- GaN channel with an a-Sc0.5Si0.5O1.07N0.46 dielectric: r²SCAN (remark: a learned potential made the glass) mass density of the insulator 3.062 g/cm^3, ε_inf (insulator) 3.646
- amorphous Ho0.7Al0.3O1.5 on GaN: r²SCAN (remark: a learned potential made the glass) mass density of the insulator 7.205 g/cm^3, ε_inf (insulator) 3.499
- GaN channel with an a-Hf0.6Mg0.4O1.6 dielectric: r²SCAN (remark: a learned potential made the glass) mass density of the insulator 7.271 g/cm^3, ε_inf (insulator) 3.674
- GaN channel with an a-Ga0.9Hf0.1O1.55 dielectric: r²SCAN (remark: a learned potential made the glass) mass density of the insulator 5.548 g/cm^3, ε_inf (insulator) 3.504
- GaN channel with an a-Al0.5B0.5O0.33N0.78 dielectric: r²SCAN (remark: a learned potential made the glass) mass density of the insulator 2.506 g/cm^3, ε_inf (insulator) 3.417
- monolayer MoTe2 channel with an a-Si0.6Ta0.4O1.6N0.4 dielectric: r²SCAN (remark: a learned potential made the glass; this method failed its lab check) mass density of the insulator 4.424 g/cm^3, ε_inf (insulator) 3.121
- GaN channel with an a-Ge0.8Al0.2O1.9 dielectric: r²SCAN (remark: a learned potential made the glass) mass density of the insulator 3.437 g/cm^3, ε_inf (insulator) 2.549
- Ge channel with an a-GaO1.09N0.27 dielectric: r²SCAN (remark: a learned potential made the glass; this method failed its lab check) mass density of the insulator 5.069 g/cm^3, ε_inf (insulator) 3.848
- Ga2AsP channel with an a-Y2O3 dielectric: r²SCAN (remark: a learned potential made the glass; this method failed its lab check) mass density of the insulator 4.997 g/cm^3, ε_inf (insulator) 3.810
- monolayer MoTe2 channel with an a-Y2O3 dielectric: r²SCAN (remark: a learned potential made the glass; this method failed its lab check) mass density of the insulator 4.997 g/cm^3, ε_inf (insulator) 3.810
- 4H-SiC channel with an a-Tb0.7Ba0.3O0.98N0.25 dielectric: r²SCAN (remark: a learned potential made the glass) mass density of the insulator 6.747 g/cm^3, ε_inf (insulator) 4.563
- SiGe channel with an a-Mg2Ta2O7 dielectric: r²SCAN (remark: a learned potential made the glass; this method failed its lab check) mass density of the insulator 5.993 g/cm^3, ε_inf (insulator) 3.487
- 3C-SiC channel with an a-Si0.9Y0.1O1.67N0.19 dielectric: r²SCAN (remark: a learned potential made the glass; this method failed its lab check) mass density of the insulator 2.515 g/cm^3, ε_inf (insulator) 2.402
- amorphous Ga1O1.29N0.14 on Si: r²SCAN (remark: a learned potential made the glass; this method failed its lab check) mass density of the insulator 5.039 g/cm^3, ε_inf (insulator) 3.616
- GaN channel with an a-Mg0.8Al0.2O0.67N0.29 dielectric: r²SCAN (remark: a learned potential made the glass) mass density of the insulator 2.848 g/cm^3, ε_inf (insulator) 3.447
- AlGaAs2 channel with an a-Al0.7Ti0.3O1.65 dielectric: r²SCAN (remark: a learned potential made the glass; this method failed its lab check) mass density of the insulator 3.057 g/cm^3, ε_inf (insulator) 3.242